First-principles data

CdSnSbP (space group Cc), electrons / HSE06 + spin-orbit coupling / Seebeck coefficient α for a doping density of 1e+18/cm³ at 300 K -141 μV/K / Seebeck coefficient α for a doping density of 1e+19/cm³ at 300 K -44 μV/K
La2Ta2O7F2 (space group C2/m), holes / HSE06 + spin-orbit coupling / Seebeck coefficient α for a doping density of 1e+18/cm³ at 300 K 685 μV/K / Seebeck coefficient α for a doping density of 1e+19/cm³ at 300 K 487 μV/K / Seebeck coefficient α for a doping density of 1e+20/cm³ at 300 K 288 μV/K / Seebeck coefficient α for a doping density of 1e+21/cm³ at 300 K 91 μV/K
Ge2OF2 (space group C2/m), electrons / r²SCAN + spin-orbit coupling / Seebeck coefficient α for a doping density of 1e+18/cm³ at 300 K -630 μV/K / Seebeck coefficient α for a doping density of 1e+19/cm³ at 300 K -433 μV/K / Seebeck coefficient α for a doping density of 1e+20/cm³ at 300 K -243 μV/K / Seebeck coefficient α for a doping density of 1e+21/cm³ at 300 K -98 μV/K
zincblende boron monophosphide (space group F-43m), holes / r²SCAN + spin-orbit coupling / Seebeck coefficient α for a doping density of 1e+18/cm³ at 300 K 511 μV/K / Seebeck coefficient α for a doping density of 1e+19/cm³ at 300 K 316 μV/K / Seebeck coefficient α for a doping density of 1e+20/cm³ at 300 K 141 μV/K / Seebeck coefficient α for a doping density of 1e+21/cm³ at 300 K 37 μV/K
MoSeS (molybdenum sulfoselenide) (space group P-3m1), electrons / r²SCAN + spin-orbit coupling (remark: The undoped crystal's own electrons and holes change the coefficient by 10 μV/K or more up to 10¹⁹ per cm³ at 900 K, and the second set's often at heavier doping and lower temperature too. Those values hang on the gap, and on giving electrons and holes the same relaxation time. r2SCAN usually makes a gap too narrow. HSE06 gives these bands a gap of 1.26 eV) / Seebeck coefficient α for a doping density of 1e+18/cm³ at 300 K -597 μV/K / Seebeck coefficient α for a doping density of 1e+19/cm³ at 300 K -400 μV/K / Seebeck coefficient α for a doping density of 1e+20/cm³ at 300 K -212 μV/K / Seebeck coefficient α for a doping density of 1e+21/cm³ at 300 K -85 μV/K
La2O2(CO3) (lanthanum dioxycarbonate) (space group Ama2), electrons / HSE06 + spin-orbit coupling / Seebeck coefficient α for a doping density of 1e+18/cm³ at 300 K -580 μV/K / Seebeck coefficient α for a doping density of 1e+19/cm³ at 300 K -382 μV/K / Seebeck coefficient α for a doping density of 1e+20/cm³ at 300 K -195 μV/K / Seebeck coefficient α for a doping density of 1e+21/cm³ at 300 K -57 μV/K
ZrS3 (space group P21/m), electrons / r²SCAN + spin-orbit coupling / Seebeck coefficient α for a doping density of 1e+18/cm³ at 300 K -526 μV/K / Seebeck coefficient α for a doping density of 1e+19/cm³ at 300 K -329 μV/K / Seebeck coefficient α for a doping density of 1e+20/cm³ at 300 K -146 μV/K / Seebeck coefficient α for a doping density of 1e+21/cm³ at 300 K -35 μV/K
ReTe2 (rhenium ditelluride) (space group P-1), electrons / HSE06 + spin-orbit coupling / Seebeck coefficient α for a doping density of 1e+18/cm³ at 300 K -587 μV/K / Seebeck coefficient α for a doping density of 1e+19/cm³ at 300 K -390 μV/K / Seebeck coefficient α for a doping density of 1e+20/cm³ at 300 K -204 μV/K / Seebeck coefficient α for a doping density of 1e+21/cm³ at 300 K -66 μV/K
3R-calcium disilicide (space group R-3m), electrons / r²SCAN + spin-orbit coupling (remark: The undoped crystal's own electrons and holes change the coefficient by 10 μV/K or more up to 10²¹ per cm³ at 300 K, up to 10²¹ at 600 K and up to 10²¹ at 900 K, and the second set's often at heavier doping and lower temperature too. Those values hang on the overlap, and on giving electrons and holes the same relaxation time. r2SCAN can close a real gap) / Seebeck coefficient α for a doping density of 1e+18/cm³ at 300 K -36 μV/K / Seebeck coefficient α for a doping density of 1e+19/cm³ at 300 K -36 μV/K / Seebeck coefficient α for a doping density of 1e+20/cm³ at 300 K -37 μV/K / Seebeck coefficient α for a doping density of 1e+21/cm³ at 300 K -34 μV/K
MgZrO3 (magnesium zirconium trioxide) (space group R3c), electrons / r²SCAN + spin-orbit coupling / Seebeck coefficient α for a doping density of 1e+18/cm³ at 300 K -755 μV/K / Seebeck coefficient α for a doping density of 1e+19/cm³ at 300 K -557 μV/K / Seebeck coefficient α for a doping density of 1e+20/cm³ at 300 K -360 μV/K / Seebeck coefficient α for a doping density of 1e+21/cm³ at 300 K -172 μV/K
lanthanum gallium aluminum oxide (La3Ga2AlO9) (space group P-3m1), electrons / HSE06 + spin-orbit coupling / Seebeck coefficient α for a doping density of 1e+18/cm³ at 300 K -460 μV/K / Seebeck coefficient α for a doping density of 1e+19/cm³ at 300 K -265 μV/K / Seebeck coefficient α for a doping density of 1e+20/cm³ at 300 K -98 μV/K / Seebeck coefficient α for a doping density of 1e+21/cm³ at 300 K -18 μV/K
Bi2(SO4)3 (bismuth sulphate) (space group R-3), holes / HSE06 + spin-orbit coupling (remark: The holes are so heavy that they may hop rather than move in bands, which the calculation assumes) / Seebeck coefficient α for a doping density of 1e+18/cm³ at 300 K 789 μV/K / Seebeck coefficient α for a doping density of 1e+19/cm³ at 300 K 590 μV/K / Seebeck coefficient α for a doping density of 1e+20/cm³ at 300 K 392 μV/K / Seebeck coefficient α for a doping density of 1e+21/cm³ at 300 K 187 μV/K